Computed values

## amorphous mixed oxide of indium, gallium and zinc in the atomic proportions 1:1:4, O atom (bonded to 1 Ga and 2 Zn at 1.81 to 1.95 Å), quenched sample no. 5, free of defects
HSE06 on r2SCAN geometries results
remark: such values missed their lab check; a learned potential made the glass
C_Q(¹⁷O): -4.45 MHz

## O vacancy with 2 of its neighboring O swapped for 2 N, near the a-HfO2/a-SiO2 interface, d_int = 1.2 Å (in a-HfO2, from interface #1)
HSE06 results
remark: one site in one model; a metastable level; a nearby site is lower; a lower state of another sort isn't counted; this method missed its lab check
(+1/0) charge transition level above the VBM of amorphous HfO2: 1.61 eV

## (-111)-oriented monoclinic HfO2 after surface hydroxylation (2.3 × 10¹⁴ terminal and 2.3 × 10¹⁴ bridging OH groups/cm²), C atom (bonded to 3 H and O; C-O 1.39 Å) of intact adsorbed Ti(OMe)4, at a coverage of 0.76/nm²
r2SCAN on r2SCAN+rVV10 geometries results
remark: a bond of the surface opens
atoms-in-molecules (AIM) charge on C in the ground state: 0.54 e
Bader charge of C with the core hole (hole charge included): -0.54 e
Bader electron gain ΔN of the adsorbate in response to core ionization (overestimates the transferred charge): 0.21

## amorphous mixed oxide of indium, gallium and zinc in the atomic proportions 2:1:2, Zn atom (bonded to 4 O; 3.11 Å from the defect) at interstitial H (charge -1; as a hydroxyl; nearest metals Zn at 2.4 Å, In at 2.5 Å, Zn at 2.7 Å, In at 2.9 Å and In at 3.0 Å)
HSE06 on r2SCAN geometries results
remark: such values missed their lab check; a learned potential made the glass; it may ionize in a larger cell; metals trap two of the electrons, and in HSE06 such forms are almost never as stable as charge +1
C_Q(⁶⁷Zn): 22.3 MHz

## 4H-SiC, scandium on the carbon site (Sc_C), 4H polytype, Sc on the hexagonal C site and relaxed off it, resembling an interstitial next to a vacancy, q = +3, 2 unpaired electrons, carrier scattering excluded, averaged over directions
r2SCAN + T-matrix and Boltzmann transport results
remark: this method missed its lab check on dopants that give free carriers; the defect's scattering is probably a little low; leaves out scattering by the defect's spin or reorientation; rough, as it's largely extrapolated to long waves
phononic thermal conductivity at 300 K with 1 × 10²¹ defects per cubic centimetre: 54.6 W/mK

## gaseous TiH3, name: titanium trihydride
binary-encounter-Bethe (BEB) theory on Hartree-Fock orbitals with an ωB97M-V threshold results
remark: not checked against measurements
maximum total ionisation cross section by electron impact: 5.43 Å²
energy of the electron-impact ionisation cross-section maximum: 63 eV

## AlP (F-43m) with Sn on 1.56% of the Al sites (3.8×10²⁰ cm⁻³), periodic array of neutral dopants, at the undoped r2SCAN lattice, no spin-orbit coupling
HSE06 on r2SCAN geometries results
remark: not checked against measurements
free-electron density normalized to the dopant density (n/N_dop): 1
theoretical intrinsic band gap of the host material: 2.286 eV

## clean W(110), reaction AlMe* → Al* + Me* (further dissociation; following AlMe3 → AlMe2* + Me* and then AlMe2* → AlMe* + Me*; the grafted Al is bonded to four W of the surface), in-plane supercell area 1.13 nm²
transition-state theory on r2SCAN+rVV10 results
remark: not checked against measurements
log k (base 10, s⁻¹), 100 °C: 2.1
log k (base 10, s⁻¹), 200 °C: 4.0
log k (base 10, s⁻¹), 300 °C: 5.3
log k (base 10, s⁻¹), 400 °C: 6.1

## loss of one F atom from adsorbed SiF3 to the Si/Ti-terminated Ti5Si3(0001) surface, leaving SiF2* and F*
harmonic transition-state theory on optB88-vdW//rev-vdW-DF2 results
remark: the same calculation in rev-vdW-DF2 missed its lab check on barriers; the program warned about an electronic state
log10 k_fwd (s⁻¹) at 200 °C: 3.6
log10 k_fwd (s⁻¹) at 300 °C: 5.3
log10 k_fwd (s⁻¹) at 400 °C: 6.5
log10 of the reverse rate constant in s⁻¹ at 300 °C, per site at unit coverages: -2.1

## MgO (space group Fm-3m), N on O's site next to N on O's site, charge -1, spin 1/2, about D2h symmetry, nucleus: N with 6 Mg at 2.09 to 2.12 Å, part of the defect and with the most spin, mean of 2 alike
r2SCAN on HSE06 geometries results
remark: in a test radical the isotropic part was over 25% off the all-electron value
isotropic hyperfine parameter A_iso of ¹⁴N: 27.4 MHz
dipolar hyperfine coupling T of ¹⁴N (A∥ = A_iso + 2T): 21.4 MHz

## Cl transport along the coincidence interface of Mo(110) with Ti(0001), coincidence lattice with 15:14 surface cells, θ = 0.4°, ε(Ti) = 1.4%, -0.6%
RPBE results
remark: the same calculation in r2SCAN missed its lab check; an idealized interface; metastable, as the host can rebuild around the defect; the defect probably lies lower away from the interface; not relaxed in its magnetic state; may depend on the cell's width; the interface's composition is only metastable; a lower structure of the clean boundary exists
migration activation energy Em of interstitial(cy) Cl parallel to [-111]: 3.05 eV

## reaction Al(CH3CH(CH2)CH3)* → Al* + CH3CH(CH2)CH3* on Al/Cu-terminated η2-CuAl(001) (axes b < c < a)
harmonic transition-state theory on rev-vdW-DF2 results
remark: this method missed its lab check on barriers; the barrier may be too low, as DFT didn't follow the whole path
log10 k_fwd (s⁻¹) at 200 °C: 8.1
log10 k_fwd (s⁻¹) at 300 °C: 8.9
log10 k_fwd (s⁻¹) at 400 °C: 9.4
log10 of the reverse rate constant in s⁻¹ at 300 °C, per site at unit coverages: 6.9

## bare rutile SnO2(110), ordered monolayer of the phosphonic acid C7H9O3P (R-PO(OH)2 → RPO3H* + H*, R = benzyl, H* on a surface anion), 2.33 molecules per nm², 1 per cell
r2SCAN+rVV10 on rev-vdW-DF2 geometries results
remark: this kind of calculation missed its lab check; sensitive to the slab's thickness; such changes were mostly too negative; protons moved, so the layer isn't quite the equation's product
change in work function after coating, taken as the vacuum-level step with band bending neglected: -0.97 eV

## Al2Pt (space group No. 225), free-standing [100] nanowire (d = 0.47 nm), periodic Al4Pt2 cell of 6 atoms, current parallel to the wire, at 300 K
PBEsol on rescaled r2SCAN geometries results
remark: not checked against measurements
ballistic conductance: 1.97 G₀
ballistic conductance per unit cross-sectional area: 0.879 ×10¹⁵ S/m²
bulk-normalized ballistic conductance per area: 0.953
conductivity relative to bulk at the same constant relaxation time: 0.617

## Al (space group No. 225), randomly distributed W_Al substitutional defects, N_defects/N_sites = 12.0/100
PBEsol results
root mean square deviation (RMSD) of atomic positions from the lattice sites: 0.10 Å
maximum principal strain relative to the perfect crystal at equal volume, in any cell, ±2 percentage points: 0.9 %

## cubic Y2O3, aluminum–oxygen defect pair (Al_Y–O_i), charge +1, spin 1/2, on the Y site with 6 O at a mean 2.28 Å, about C1 symmetry, nucleus: Al with 5 O at 1.82 to 2.09 Å, part of the defect, 3.03 Å from the atom with the most spin
DD-PBE0 on HSE06 geometries results
remark: this charge is never the stable one
²⁷Al nuclear quadrupole coupling constant (NQCC): -6.81 MHz
Voronoi spin population of the atom: -0.004 electrons